Simulation summary

Within r2SCAN, Ga substituting for Hg in HgZn4S4Se (space group R3m) (1 in 4) (remark: doubtful: the moment doesn't fit the electron count, so bands are partly filled on this k-mesh) is found to have a net spin magnetisation per cell of 0.778 μ_B and a max. atomic spin moment m_s of 0.159 μ_B.
Within PBEsol+SOC, the intermetallic CrRuIrGa(110) surface (space group F-43m) (thickness t = 6.3 Å) (remark: not the ground state) is found to have an electronic DOS in a window of about ±0.2 eV centered on the Fermi energy of 1.156 states/eV per atom, a max. atomic spin moment m_s of 2.271 μ_B and a max. abs. orbital moment on a single atom of 0.078 μ_B.
The (001) surface of TaO2 (space group P21/c) (10.1 Å film) was studied in PBEsol, where its valence band maximum below the vacuum level equals 4.36 eV.
vacancy-ordered double perovskite Rb2SnBr6 (space group Fm-3m) was studied in HSE06, where its cell volume per atom equals 36.0 Å³ per atom.
Within HSEsol, Sc5BiSe4 (space group Immm) is found to have a calculated VBM–CBM gap of 0.00 eV.
Within HSE06, copper on the magnesium site in MgAlNO (space group Pca2_1) (1 out of 8) is found to have a calculated largest eigenvalue gap in the neighborhood of the Fermi level of 2.242 eV, a calculated electronic gap between occupied and empty levels of 2.242 eV, a net spin magnetisation per cell of 1 μ_B and a max. atomic spin moment m_s of 0.679 μ_B.
The neutral phosphorus vacancy (site 6 of 6) in In8P6AsSb (space group Pm) (32-atom cell, μ_i = μ_i(pure element)) was studied in vdW-DF (remark: doubtful: it includes the strain energy of another functional's geometry), where its E_form equals 1.64 eV.
The (010) facet of Sc3Hf2ZrN6 (scandium hafnium zirconium nitride) (space group C2/m) (thickness t = 14.3 Å) was studied in HSE06, where its work function Φ equals 2.40 eV.
Within PBEsol, a (110) surface slab of LaPtAs (lanthanum platinum arsenide) (slab thickness of about 7 Å, indexed in the ordered cell, La atoms nearest the surface replaced with Y) (remark: doubtful) is found to have a work function Φ of 3.97 eV.
Nickel on the tungsten site in ditungsten boride (W2B) (space group I4/mcm) (1 out of 16) was studied in r2SCAN, where its a equals 5.543 Å, its length of lattice vector c equals 4.719 Å, its ⟨d_NN⟩ (dopant site, 15-fold coordination) equals 2.729 Å and its change in cell volume per atom equals -1.476 %.
Within TM, the neutral zinc vacancy (site 4 of 6) in MgZn6S7 (magnesium zinc sulfide) (space group R3m) (42-atom cell, μ_i = μ_i(pure element)) (remark: doubtful: it includes the strain energy of another functional's geometry) is found to have an E_form of 4.09 eV.
Within r2SCAN, a (11-20) surface slab of SrGeF (roughly 8 angstroms thick, using the ordered phase's crystallographic axes) is found to have a valence band maximum below the vacuum level of 3.36 eV.
A neutral Pd vacancy in Li2PdTeO6 (space group R3) (40-atom cell, from the pure elements) was studied in LDA (remark: doubtful: it includes the strain energy of another functional's geometry), where its E_form equals 7.06 eV.
Within r2SCAN, the HfZrCS(11-20) surface (space group R3m) (thickness t = 6.7 Å) is found to have an average nearest-neighbor distance of 2.263 Å, a slab thickness d between the centres of the outermost atoms of 5.520 Å and a shortest nearest-neighbor distance of 2.129 Å.
Within PBEsol, ZnCo3Te4O12 (space group P-1) (remark: not the ground state) is found to have a cell volume per atom of 11.6 Å³ per atom.
The (001) surface of Pu2Pt (space group Pnma) (9.2 Å film) was studied in optPBE-vdW, where its magnetization M equals 3.87 μB/atom.
CuNi5Sb2 (space group I4/mmm) was studied in PBEsol, where its electronic DOS in a window of about ±0.4 eV centered on the Fermi energy equals 0.765 states/eV per atom and its mixing energy relative to Ni3Sb and Cu3Sb in the Pm-3m structure equals 11.93 meV per atom.
LaPtGa2Al (space group Imm2) was studied in BEEF-vdW, where its electronic DOS in a window of about ±0.2 eV centered on the Fermi energy equals 0.484 states/eV per atom.
Within HSE12s, Al8C3N4 (space group R-3m) is found to have an electronic DOS in a window of about ±0.4 eV centered on the Fermi energy of 0.065 states/eV per atom.
Within r2SCAN, Sc5AgSe4S4 (space group Imm2) is found to have an electron effective mass of 0.65 m_e.
Neutral interstitial fluorine in Rb2P3 (rubidium phosphide) (space group Fmmm) (cell size N_atoms = 30) was studied in r2SCAN, where its calculated largest eigenvalue gap in the neighborhood of the Fermi level equals 1.110 eV and its calculated electronic gap between occupied and empty levels equals 0.000 eV.
The (100) facet of Fr2Na3Br5 (francium sodium bromide) (space group C2/m) (thickness t = 13.2 Å) was studied in r2SCAN+rVV10 (remark: doubtful: it includes the strain energy of another functional's geometry), where its surface energy γ equals 0.28 J/m^2.
Within PBEsol, Mg4Zn2S4TeSe (space group Cm) is found to have a speed of sound (longitudinal, polycrystalline) of 5.008 km/s, a v_t (polycrystal) of 2.417 km/s and a θ_D from elastic constants of 282.7 K.
Neutral interstitial hydrogen in intermetallic BaPtAl6 (space group P4/mmm) (32-atom cell, μ_i = μ_i(pure element)) was studied in PBEsol, where its E_form equals 0.00 eV.